Task: estimate the transition-state theory on HSE06-D3(BJ)//r²SCAN+rVV10 result for bis(cyclopentadienyl)dihydridomolybdenum adsorbed on OH-terminated amorphous HfO2 (6.7 OH nm⁻²) (1.19 nm² supercell, gas pressure 10 Pa) (remark: not checked against measurements; one patch of a glass that a learned potential made).
Answer: log10 of the equilibrium fractional coverage by the intact molecule, ignoring reactions (250 °C) 0.0

Q: What does transition-state theory on optB88-vdW//r²SCAN+rVV10 give for H2 adsorbed on amorphous SiO2 with 4.1 OH per nm², carrying the product of O-H* + WCl5 → O-WCl4* + HCl (1.45 nm² supercell, gas pressure 10 Pa) (remark: not checked against measurements; one patch of a glass that a learned potential made; the precursor's own reaction is doubtful; the slab has a lower form)?
A: The log10 of the equilibrium fractional coverage by the intact molecule, ignoring reactions (250 °C) is -7.3.

Task: estimate the transition-state theory on r²SCAN+rVV10 result for tricarbonyl(2,3-dimethylbutadiene)ruthenium adsorbed on pristine TiC(100) (1.21 nm² supercell, gas pressure 10 Pa) (remark: not checked against measurements).
Answer: log10 of the equilibrium fractional coverage by the intact molecule, ignoring reactions (250 °C) 0.0

Q: What does transition-state theory on rev-vdW-DF2//r²SCAN+rVV10 give for RuO4 adsorbed on a full inhibitor layer of butanoic acid (bound by nPrCOOH → C4H7O2* + ½ H2; 5.6 per nm²) on pristine TiN(100) (1.78 nm² supercell, gas pressure 10 Pa) (remark: not checked against measurements; each molecule is taken to wait as the bound ion; its electronic state is in doubt; the adsorbed precursor is ionized, so this holds only at about one per cell; with estimated vibrations)?
A: The log10 of the equilibrium fractional coverage by the intact molecule, ignoring reactions (250 °C) is -2.8.

Q: What does transition-state theory on r²SCAN+rVV10 give for tricarbonyl(trimethylenemethane)ruthenium adsorbed on a full inhibitor layer of 3-hexyne (bound by hexyne → C6H9* + ½ H2; 3.0 per nm²) on bare platinum(111) (1.67 nm² supercell, gas pressure 10 Pa) (remark: not checked against measurements; with estimated vibrations)?
A: The log10 of the equilibrium fractional coverage by the intact molecule, ignoring reactions (250 °C) is -8.2.

Q: What does transition-state theory on rev-vdW-DF2//r²SCAN+rVV10 give for tetrakis(dimethylamido)hafnium adsorbed on a full inhibitor layer of (tert-butyl)(dimethylamino)dimethylsilane (bound by SiMe2(tBu)(NMe2) → SiC8H20N* + ½ H2; 2.0 per nm²), less one molecule per cell, on bare tungsten(110) (1.48 nm² supercell, gas pressure 10 Pa) (remark: not checked against measurements; with estimated vibrations)?
A: The log10 of the equilibrium fractional coverage by the intact molecule, ignoring reactions (250 °C) is -12.0.

Task: estimate the transition-state theory on rev-vdW-DF2//r²SCAN+rVV10 result for MoO2Cl2 adsorbed on a full inhibitor layer of butanethiol (bound by BuSH + OH* → C4H9S* + H2O; 5.8 per nm²), less one molecule per cell, on OH-terminated hexagonal La2O3(0001) at a coverage of 10.0 OH nm⁻² (1.20 nm² supercell, gas pressure 10 Pa) (remark: not checked against measurements; the slab has a lower form; the surface has many forms, and lower ones may exist; with estimated vibrations).
Answer: log10 of the equilibrium fractional coverage by the intact molecule, ignoring reactions (400 °C) -9.7

Q: What does transition-state theory on r²SCAN+rVV10 give for tetrakis(dimethylamido)hafnium adsorbed on a full inhibitor layer of aniline (bound by aniline → C6H6N* + ½ H2; 4.0 per nm²) on Ru(0001)-(2×2)-O (0.25 ML, hcp sites) (1.76 nm² supercell, gas pressure 10 Pa) (remark: not checked against measurements; with estimated vibrations)?
A: The log10 of the equilibrium fractional coverage by the intact molecule, ignoring reactions (250 °C) is -9.2.

Task: estimate the transition-state theory on optB88-vdW//r²SCAN+rVV10 result for H2 adsorbed on a full inhibitor layer of bis(dimethylamino)dimethylsilane (bound by SiMe2(NMe2)2 + H* → SiC4H12N* + C2H7N; 2.0 per nm²) on model native oxide of Mo: a-MoO3, 4.1 OH nm⁻² (1.46 nm² supercell, gas pressure 10 Pa) (remark: r2SCAN+rVV10 missed its lab check on layers' densities and losses; one patch of a glass that a learned potential made).
Answer: log10 of the equilibrium fractional coverage by the intact molecule, ignoring reactions (250 °C) -7.1

Q: What does transition-state theory on optB88-vdW//r²SCAN+rVV10 give for HfCl4 adsorbed on a full inhibitor layer of ethanol (bound by EtOH → C2H5O* + ½ H2; 7.8 per nm²), less one molecule per cell, on clean distorted cubic-phase TaN(100) (1.54 nm² supercell, gas pressure 10 Pa) (remark: not checked against measurements; its electronic state is in doubt; the adsorbed precursor has a lower state, perhaps behind a barrier; the ideal slab's distortion is peculiar to this cell; with estimated vibrations)?
A: The log10 of the equilibrium fractional coverage by the intact molecule, ignoring reactions (250 °C) is -8.7.

Task: estimate the transition-state theory on rev-vdW-DF2//r²SCAN+rVV10 result for MoCl5 adsorbed on a full inhibitor layer of aniline (bound by aniline + OH* → C6H6N* + H2O; 3.8 per nm²) on disordered RuO2 layer on Ru(0001), with 3.8 OH per nm² (a model of ruthenium's native oxide) (1.57 nm² supercell, gas pressure 10 Pa) (remark: not checked against measurements; its electronic state is in doubt; one patch of a glass that a learned potential made; the adsorbed precursor is ionized, so this holds only at about one per cell; with estimated vibrations).
Answer: log10 of the equilibrium fractional coverage by the intact molecule, ignoring reactions (400 °C) -7.2

Q: What does transition-state theory on ωB97M-V//r²SCAN+rVV10 give for tricarbonyl(2,3-dimethylbutadiene)ruthenium adsorbed on β-Si3N4(0001) with 6.0 Si-H and 6.0 NH per nm² (1.50 nm² cell, gas at 10 Pa) (remark: not checked against measurements)?
A: The log10 of the equilibrium fractional coverage by the intact molecule, ignoring reactions (250 °C) is -8.2.

Q: What does transition-state theory on rev-vdW-DF2//r²SCAN+rVV10 give for MoCl5 adsorbed on a full inhibitor layer of butanethiol (bound by BuSH → C4H9S* + ½ H2; 5.9 per nm²), less one molecule per cell, on bare copper(100) (1.01 nm² supercell, gas pressure 10 Pa) (remark: not checked against measurements; it binds more strongly between the inhibitors; the adsorbed precursor is ionized, so this holds only at about one per cell; the reference layer relaxed to a lower form; with estimated vibrations)?
A: The log10 of the equilibrium fractional coverage by the intact molecule, ignoring reactions (400 °C) is -2.5.

Q: What does transition-state theory on r²SCAN+rVV10 give for MoO2Cl2 adsorbed on a full inhibitor layer of aniline (bound by aniline → C6H6N* + ½ H2; 3.4 per nm²), less one molecule per cell, on clean WC(0001) (W-terminated) (0.88 nm² supercell, gas pressure 10 Pa) (remark: not checked against measurements; the layer has a lower form; with estimated vibrations)?
A: The log10 of the equilibrium fractional coverage by the intact molecule, ignoring reactions (400 °C) is 0.0.

Task: estimate the transition-state theory on optB88-vdW//r²SCAN+rVV10 result for SiH3Cl adsorbed on H/Si0.5Ge0.5(100)-(2×1) (two H per dimer, one on each atom) (1.22 nm² supercell, gas pressure 10 Pa) (remark: not checked against measurements; one random arrangement of the alloy).
Answer: log10 of the equilibrium fractional coverage by the intact molecule, ignoring reactions (250 °C) -8.5

Task: estimate the transition-state theory on r²SCAN+rVV10 result for bis(ethylcyclopentadienyl)ruthenium adsorbed on hydroxylated rutile SnO2(110), with 4.7 terminal OH and 4.7 bridging OH per nm² (1.29 nm² cell, gas at 10 Pa) (remark: not checked against measurements; an electron probably moves on adsorption; sensitive to the slab's thickness).
Answer: log10 of the equilibrium fractional coverage by the intact molecule, ignoring reactions (250 °C) -5.6

Q: What does transition-state theory on rev-vdW-DF2//r²SCAN+rVV10 give for MoCl5 adsorbed on a full inhibitor layer of trimethoxy(phenyl)silane (bound by SiPh(OMe)3 + H* → SiC8H11O2* + CH4O; 1.8 per nm²), less one molecule per cell, on OH-terminated amorphous Al2O3 (7.2 OH nm⁻²) (1.11 nm² supercell, gas pressure 10 Pa) (remark: not checked against measurements; one patch of a glass that a learned potential made; the slab has a lower form; with estimated vibrations)?
A: The log10 of the equilibrium fractional coverage by the intact molecule, ignoring reactions (400 °C) is -3.4.

Task: estimate the transition-state theory on optB88-vdW//r²SCAN+rVV10 result for MoCl5 adsorbed on a full inhibitor layer of aniline (bound by aniline → C6H6N* + H*; 3.6 per nm²), less one molecule per cell, on bare CoSi2(111), ending in a Si-Co-Si trilayer (1.10 nm² cell, gas at 10 Pa) (remark: not checked against measurements; with estimated vibrations).
Answer: log10 of the equilibrium fractional coverage by the intact molecule, ignoring reactions (400 °C) -0.4

Task: estimate the transition-state theory on r²SCAN+rVV10 result for H2 adsorbed on a full inhibitor layer of butylphosphonic acid (bound by BuPO3H2 + OH* → PC4H10O3* + H2O; 1.4 per nm²) on a-WO3 surface (4.1 OH nm⁻²) representing the native oxide of tungsten (1.46 nm² supercell, gas pressure 10 Pa) (remark: this method missed its lab check on layers' densities and losses; one patch of a glass that a learned potential made).
Answer: log10 of the equilibrium fractional coverage by the intact molecule, ignoring reactions (250 °C) -8.1

Task: estimate the transition-state theory on r²SCAN+rVV10 result for (tert-butylimido)tris(dimethylamido)tantalum adsorbed on a full inhibitor layer of butanethiol (bound by BuSH → C4H9S* + ½ H2; 5.9 per nm²), less one molecule per cell, on bare molybdenum(110) (1.54 nm² supercell, gas pressure 10 Pa) (remark: not checked against measurements; its electronic state is in doubt; with estimated vibrations).
Answer: log10 of the equilibrium fractional coverage by the intact molecule, ignoring reactions (250 °C) -10.4

Q: What does transition-state theory on HSE06-D3(BJ)//r²SCAN+rVV10 give for HfCl4 adsorbed on a full inhibitor layer of 3-hexyne (bound by hexyne + H* → C6H11*; 2.8 per nm²), less one molecule per cell, on (0001) surface of wurtzite CoO bearing 5.7 bridging OH groups per square nanometre, representing cobalt native oxide (1.40 nm² supercell, gas pressure 10 Pa) (remark: not checked against measurements; with estimated vibrations)?
A: The log10 of the equilibrium fractional coverage by the intact molecule, ignoring reactions (250 °C) is 0.0.